Computed values

formula; case; method; remark; ⁷¹Ga quadrupolar coupling constant C_Q [MHz]
amorphous InGaZnO₄ (a-InGaZnO₄); "Ga atom (bonded to 4 O; 3.43 Å from the defect) at an O vacancy (charge +2; the missing O was bonded to 1 In, 1 Ga and 2 Zn; nearest metals Zn at 1.9 Å, Ga at 2.4 Å, Zn at 2.5 Å, In at 2.6 Å and Ga at 3.4 Å)"; HSE06 on r²SCAN geometries; "such values missed their lab check; a learned potential made the glass; includes a lasting rearrangement of the glass"; -17.2